First-principles data

[DD-PBE0 on r2SCAN+rVV10 geometries] Ruddlesden-Popper Sr2TiO4 with 1 Hf for Ti in 4 formula units, stress-free, space group P4/m (remark: not checked against measurements): calculated band gap = 3.91 eV
[harmonic transition-state theory on rev-vdW-DF2] reaction TiCpCl3* → TiCpCl2* + Cl* on Si-terminated C54-TiSi2(111) (remark: this method missed its lab check on barriers): log10 of the forward rate constant in s⁻¹ (200 °C) = 7.8, log10 of the forward rate constant in s⁻¹ (300 °C) = 8.5, log10 of the forward rate constant in s⁻¹ (400 °C) = 9.0, log10 of the backward rate constant in s⁻¹ (300 °C, per site at unit coverages) = 6.2, log10 of the reaction probability per collision from the gas (300 °C) = -3.8
[r2SCAN] aluminum substituting for a threefold-coordinated silicon atom bonded to three nitrogen atoms close to the interface of SiO2 on Si3N4, 2.0 Å into the a-Si3N4 from interface 1 (remark: one site in one model; not checked against measurements): passivation reaction energy (negative if exothermic) exchanging atoms with fcc Al and Si (Fermi level at mid-gap of amorphous Si3N4) = -0.81 eV
[ωB97M-V/C-PCM//B3LYP-D4] aqueous Si–O hydrolysis (cluster: Si(OH)3-OSiH3, model for: SiO2, reagent: H2O, assisting species: H3PO4), explicit solvation by 3 further H2O, 1 mol dm⁻³ etchant, by an associative mechanism (remark: this method missed its lab check): Gibbs energy of the product complex relative to the separated reactants (25 °C) = 22.7 kJ/mol
[transition-state theory on ωB97M-V//r2SCAN+rVV10] silanol-terminated alpha-quartz SiO2 (0001) surface, 9.7 OH nm⁻², all geminal, etch step (*O)2SiF2 + HF(g) → (*O)SiF3 + *OH (HF breaking the Si-O back bond), 1.44 nm² surface cell (remark: r2SCAN+rVV10 missed its lab check on barriers; a higher saddle may lie on the way): log10 of the rate of crossing the barrier in s⁻¹ (from the gas at 1 Torr, per free site, 250 °C) = -6.7, log10 of the rate of crossing the barrier in s⁻¹ (from the gas at 1 Torr, per free site, 600 °C) = -3.1, log10 of the rate constant of crossing the barrier in s⁻¹ (from the adsorbed state, 25 °C) = -13.5, log10 of the rate constant of crossing the barrier in s⁻¹ (from the adsorbed state, 250 °C) = -2.5, log10 of the rate constant of crossing the barrier in s⁻¹ (from the adsorbed state, 600 °C) = 3.3
[r2SCAN] a-InGaZnO4 at a low density of 5.24 g/cm³, In atom (bonded to 5 O; 3.34 Å from the defect) at interstitial H (charge -1; as H on metal; nearest metals Ga at 1.6 Å, Zn at 1.7 Å, In at 3.3 Å, Ga at 3.4 Å and In at 3.4 Å) (remark: such values missed their lab check, which had only other elements; a learned potential made the glass; usually not the lowest form at this charge): quadrupole coupling C_Q of ¹¹⁵In = -52 MHz, field-gradient asymmetry η = 0.57
[ωB97M-V//ωB97X-D3(BJ)] C2H5Br⁻(g, loosely bound complex) → CH2BrCH2(g) + H⁻(g), parent molecule: bromoethane (remark: not checked against measurements): dissociation energy at 0 K = 3.95 eV
[one-shot HSE06 on r2SCAN+rVV10 orbitals and geometries] Pbcn Hf0.5Zr0.5O2 (010) slab in vacuum (8 cation layers), indexing cell: 4.9 × 5.7 × 5.2 Å, cation order: alternating Hf/Zr planes, adsorbates: none (remark: this method missed its lab check; the k-mesh can miss a band edge): ionisation energy (from the bulk band edge, face with the higher vacuum level) = 8.85 eV, ionisation energy (from the bulk band edge, face with the lower vacuum level) = 8.37 eV
[r2SCAN] Hf2SnC MAX phase (space group P63/mmc), r2SCAN structure: ballistic conductance per area (across the (0001) plane) = 0.379 ×10¹⁵ S/m², ballistic conductance per area (across the (10-10) plane) = 0.580 ×10¹⁵ S/m², ballistic conductance per area (across the (11-20) plane) = 0.586 ×10¹⁵ S/m², ballistic conductance per area (across the (10-11) plane) = 0.582 ×10¹⁵ S/m²
[HSE06] Σ75 (7-51)[11-2] symmetric tilt grain boundary in diamond-cubic C (remark: from thin grains and few k-points, so it can be tenths of an eV off; the cell has a built-in field): calculated band gap = 5.64 eV, highest occupied level relative to the bulk valence band maximum = -0.18 eV, lowest empty level relative to the bulk conduction band minimum = 0.10 eV
[r2SCAN-D4//ωB97X-D3(BJ)] gas-phase reaction WF6 + Si(OCH3)(OSiH3)3 → W(OSi(OSiH3)3)F5 + CH3F, second reactant: a molecular model of a methoxy group; surface modeled: silica (remark: not checked against measurements): activation enthalpy at 298 K (from separated reactants, singlet path) = 203.1 kJ/mol
[r2SCAN-D4//ωB97X-D3(BJ)] vapor-phase elimination of atomic F from SnF2I to give SnFI (remark: not checked against measurements): bond dissociation energy at 0 K = 3.15 eV
[RPBE on rescaled r2SCAN geometries] Ir (space group #225), free-standing 1.78 nm thick (111) film, 8 monolayers (remark: this method missed its lab check on elements' work functions): work function = 5.34 eV
[transition-state theory on optB88-vdW//r2SCAN+rVV10] clean (111) surface of copper, bis(cyclopentadienyl)ruthenium adsorbed on a full inhibitor layer of butanethiol (bound by BuSH → C4H9S* + ½ H2; 6.1 per nm²), in-plane cell area 1.48 nm², pressure of the gas 10 Pa (remark: not checked against measurements; with estimated vibrations): log10 of the equilibrium fractional coverage by the intact molecule, ignoring reactions (250 °C) = -8.2
[RPBE//rev-vdW-DF2] *CH3C(C)CHC(C)CH2 → *CH3C(C)CHC(C)CH + *H over Ru(0001): activation barrier from the adsorbed reactant = 0.83 eV
[HSE06] Ga vacancy near the interface of Al2O3 on GaN(0001), in GaN, 6.1 Å from interface 1 (GaN (0001), Ga face, against Al2O3), 4 N neighbours (remark: one site in one model; the defect moves or rebonds away from this site; this method missed its lab check; includes rebonding): vertical level above valence band of GaN (charge +4 to +3) = 1.26 eV, relaxation energy after the vertical transition (charge +4 to +3) = 1.17 eV, vertical level above valence band of GaN (charge +3 to +4) = -0.65 eV, relaxation energy after the vertical transition (charge +3 to +4) = 0.74 eV, mass-weighted displacement ΔQ between the charge states (+4/+3) = 6.3 amu^½ Å
[ωB97X-D3(BJ)] reaction intermediate of TaBr5 + AlI3 → TaBr4I + AlBrI2 (ligand exchange, gas phase), in the singlet state, with the new bonds and those yet to be cleaved: Al-Br distance (bond that the reaction forms) = 2.38 Å, Al-Br Mayer bond order (bond that the reaction forms) = 0.74
[PBE0-D3(BJ)/SMD//B3LYP-D4 with no outer waters] binding of C2H5NO2 to [WO4]²⁻ in water to give [WO3(C2H4NO2)(OH)]²⁻, ligand, in any protonation state: glycinate (remark: not checked against measurements, and ωB97M-V/SMD's mean absolute error on binding constants is 8.1 log units): log10 of the equilibrium constant at 25 °C = -2.2
[rev-vdW-DF2//r2SCAN+rVV10] rearranged form of amorphous Al2O3 with OH, after adsorbing 5.4 HCl per nm², removal of one surface atom as AlCl3(g), 1.11 nm² cell (remark: not checked against measurements; a rebuilt layer, which a real surface needn't reach; an upper bound; one patch of a glass that a learned potential made): removal energy (at the easiest site found, with any ligands taken from the surface) = 2.74 eV
[ωB97X-D3(BJ)] an intermediate of the gas-phase ligand exchange Ir(acac)(CO)2 + SiCl4 → IrCl(CO)2 + SiCl3OC(CH3)(CHC(CH3)(O)), singlet, with both the old and the new bonds; acac: acetylacetonate: Si-O distance (bond that the reaction forms) = 1.78 Å, Si-O Mayer bond order (bond that the reaction forms) = 1.32
[PBEsol] PdLaP (space group #194), cell and coordinates from the r²SCAN meta-GGA: product ρλ of resistivity and mean free path (constant mean free path, along a) = 44.4 ×10⁻¹⁶ Ω m², product ρλ of resistivity and mean free path (constant mean free path, along c) = 130 ×10⁻¹⁶ Ω m², product ρλ of resistivity and mean free path (constant mean free path, from the conductivity's mean over directions) = 56.9 ×10⁻¹⁶ Ω m²
[PBE0-D3(BJ)//ωB97X-D3(BJ)] gas-phase dissociative ionization e⁻ + InMeBr → InMe⁺ + Br + 2 e⁻ (remark: not checked against measurements): thermochemical threshold energy at 0 K = 9.65 eV
[optB88-vdW//rev-vdW-DF2] the reaction Al(CH3)Br* → AlBr* + CH3* on Mo(110) (remark: the same calculation in rev-vdW-DF2 missed its lab check; a bond is so stretched that an adsorbate may be little more than its pieces; the barrier may be far too high, as the path may not begin at the reactant's lowest pose; no saddle, as the path falls straight to the products): energy of the proposed path's top above the adsorbed reactant = 0.86 eV
[CCSD(T)//ωB97X-D3(BJ)] gas-phase dissociation 1,3-C4F6 → C2F3 + C2F3, parent molecule: hexafluoro-1,3-butadiene (remark: not checked against measurements): bond dissociation energy at 0 K = 5.44 eV
[ωB97M-V/C-PCM//B3LYP-D4 with no outer waters] the aqueous equilibrium [Al(H2O)6]³⁺ + C2H4NO2⁻ ⇌ [Al(C2H5NO2)(OH)(H2O)4]²⁺ + H2O, ligand, in any protonation state: glycinate (remark: the same calculation in ωB97M-V/SMD missed its lab check): log10 of the binding constant at 25 °C = 29.6
[LAK ΔSCF on r2SCAN geometries] amorphous Ga-Zn mixed oxide with a molar Ga-to-Zn ratio of 2:1, O atom (of a hydroxyl; neighbours Ga at 1.85 Å (which has 4 O), Ga at 1.97 Å (4 O); H at 0.984 Å; 0.98 Å from the defect) at interstitial H (charge -1; as a hydroxyl; nearest metals Ga at 2.5 Å, Ga at 2.5 Å, Zn at 2.9 Å, Ga at 3.0 Å and Ga at 3.2 Å) (remark: a learned potential made the glass; metals trap two of the electrons, and in HSE06 such forms are almost never as stable as charge +1; includes a lasting rearrangement of the glass; without the cell's charged background, about 0.2 eV higher per unit of positive charge): core-level O 1s binding-energy shift (relative to its element's mean in the defect-free film) = 1.65 eV
[PBEsol] Mn atom migration along the coincidence-matched Cu(111)/TiN(111) heterointerface with Ti-terminated TiN, 4:3 lattice match, 30° rotation, strains of -2.4% and -2.4% in TiN (remark: the same calculation in r2SCAN missed its lab check; an idealized interface; may depend on the cell's width): energy of the Mn interstitial or interstitialcy above the most stable state of Mn there = 1.08 eV
[one-shot HSE06 on r2SCAN+rVV10 orbitals and geometries] isolated slab with 4 metal-atom layers built from bulk ferroelectric Pca21 ZrO2 in the (001) orientation, polar axis [001], clean surfaces, cell relaxed in plane, unrelaxed areas, surfaces named by the polarization before relaxation (remark: not checked against measurements; the film left that phase as it relaxed, and what it became depends on the search): excess energy per surface area (mean of both faces, relative to the crystal) = 0.731 J/m², energy relative to the bulk monoclinic (P21/c) phase = 366.7 meV per cation
[r2SCAN-D4//ωB97X-D3(BJ)] Cl⁺ fragment ion production via e⁻ + NCl2Br → NClBr + Cl⁺ + 2e⁻ in the gas phase (remark: not checked against measurements): thermochemical threshold energy at 0 K = 14.39 eV
[r2SCAN ΔSCF on r2SCAN+rVV10 geometries] bare wurtzite ZnO(10-10), N atom (in C4H12HfN2; bonded to 2 C and Hf, and to Zn of the surface; one of 2 alike) of the adsorbed product of the step Hf(NMe2)3* → Hf(NMe2)2* + NMe2* (earlier: Hf(NMe2)4 dissociates at its bond to NMe2), coverage 0.75 per nm² (remark: its lab check passed, but had no case like this; the product may have lower forms): core-level N 1s binding energy (from the vacuum level of the adsorbate-free surface, calibrated to one measured line) = 403.36 eV
[HSE06] N-decorated O vacancy near the interface of amorphous HfO2 on amorphous In2O3, 1.3 Å into the a-In2O3 from interface 1 (remark: one site in one model; this method missed its lab check): isotropic N-14 hyperfine coupling of the atom with the most spin (charge state +4) = 44.0 MHz
[ωB97X-D3(BJ)] gaseous AlH2(SMe), name: dihydrido(methanethiolato)aluminium: Hirshfeld charge on the Al atom = 0.45 e, Hirshfeld charge on each lone H on the central Al = -0.15 e, Hirshfeld charge on the methanethiolato ligand = -0.14 e